Computed values

- orthorhombic Na<sub>2</sub>CuAs (Cmcm, no. 63): SOGGA computed band gap 0.54 eV
- tetragonal Zr<sub>4</sub>NbAu<sub>3</sub> (P4/mmm, no. 123), Hf<sub>Nb</sub>, on 1 of 4 sublattice sites: r2SCAN+SOC (remark: doubtful: it includes the strain energy of another functional's geometry) substitution energy -0.15 eV
- rhombohedral Pt<sub>3</sub>Au<sub>2</sub> (R-3m, no. 166): PET-OMat-S (machine-learned potential) volume 16.4 Å³/atom
- Zr2Ir2NiCuAl2 (P-4m2), neutral Ni-on-Al antisite, 32-atom cell, from the pure elements: r2SCAN+rVV10 (remark: doubtful: it includes the strain energy of another functional's geometry) defect formation energy 1.89 eV
- SrNiAl2 (R3m), (11-20) surface, 6.3 Å film: r2SCAN+rVV10 work function 3.33 eV
- tetragonal Y<sub>3</sub>VPd<sub>12</sub> (P4/mmm, no. 123), B<sub>i</sub><sup>0</sup>, periodic cell with 32 atoms: r2SCAN density of states within about 0.4 eV of the Fermi level 0.350 states/eV per atom, spin polarisation near the Fermi level 30.07 %, net spin moment of the cell 2.735 μB, largest spin moment on one atom 1.698 μB
- rhombohedral CaLaPTe(11-20) (R3m, no. 160), t<sub>film</sub> = 6.5 Å: SevenNet-0 (machine-learned potential) surface energy 0.83 J/m2
- CdGaSbSe (R3m), (11-20) surface, 19.4 Å film: HISS+SOC (remark: doubtful: it includes the strain energy of another functional's geometry) surface energy 0.46 J/m2
- Au9Ag2Sn (P4/mmm), neutral C interstitial, 24-atom cell, from the pure elements: vdW-DF3-opt1 (remark: doubtful: it includes the strain energy of another functional's geometry) defect formation energy 3.79 eV
- tetragonal VIr, Mg<sub>V</sub>, on 1 of 16 sublattice sites: PBEsol density of states within about 0.4 eV of the Fermi level 1.037 states/eV per atom
- orthorhombic BaCaCuN (Cmcm, no. 63): r2SCAN+D3(BJ)-ATM computed band gap 0.00 eV
- Li4SSe (P4/mmm), (101) surface, 6.7 Å film: PBEsol ionization energy 4.60 eV
- hexagonal TaNb<sub>2</sub>AlB<sub>8</sub> (P6/mmm, no. 191): r2SCAN+SOC density of states within about 0.4 eV of the Fermi level 0.240 states/eV per atom
- La2PbSnO6 (R3): OFR2 hole mass (harmonic mean over directions) 2.100 m_e
- tetragonal Hf<sub>2</sub>VC<sub>3</sub>(0 0 1) (I4/mmm, no. 139), t<sub>film</sub> = 13.3 Å: HSE12s work function 3.40 eV
- monoclinic LaSbP<sub>2</sub>(0 1 0) (Cm, no. 8), t<sub>film</sub> = 7.9 Å: PBEsol (remark: doubtful: the cells may differ in a second way, such as a distortion that only some of them made, so their differences needn't come from the stated change) surface energy 0.88 J/m2
- Ca3Sn (P63/mmc), (10-11) surface, 8.2 Å film: HSE06 density of states within about 0.2 eV of the Fermi level 0.654 states/eV per atom
- hexagonal Mo<sub>4</sub>Co<sub>3</sub> (P6/mmm, no. 191): PET-OMat-S (machine-learned potential) elastic constant C44 99.25 GPa, Poisson's ratio (Hill average) 0.273
- cubic Nb<sub>2</sub>WMo(1 1 0) (Fm-3m, no. 225), t<sub>film</sub> = 4.5 Å: r2SCAN mean distance to the nearest neighbour 2.653 Å, distance between the film's outermost nuclei 2.201 Å, shortest distance between two atoms 2.652 Å
- orthorhombic Nb<sub>2</sub>AsP (Imm2, no. 44): r2SCAN lattice constant a 3.388 Å, lattice constant b 10.22 Å, lattice constant c 11.60 Å, density 7.233 g/cm³, mean distance to the nearest neighbour 2.567 Å, shortest distance between two atoms 2.557 Å
- Ti3Se (Pm-3n): PBEsol+DMFT largest lasting moment of a d shell in the paramagnet 0.256 μB, largest instantaneous moment of a d shell 1.678 μB, mass enhancement of the quasiparticles 1.255
- In5NP4 (R3m): PBEsol elastic constant C44 27.79 GPa, Poisson's ratio (Hill average) 0.313, Vickers hardness (empirical estimate) 4.664 GPa, longitudinal speed of sound in a polycrystal 4.727 km/s, transverse speed of sound in a polycrystal 2.468 km/s, elastic Debye temperature 287.8 K
- MnAu3 (I4/mmm), (100) surface, 8.0 Å film: r2SCAN (remark: doubtful) density of states within about 0.2 eV of the Fermi level 0.415 states/eV per atom
- RuCo<sub>2</sub>Al, (110) film, thickness t ≈ 8 Å: r2SCAN work function 4.90 eV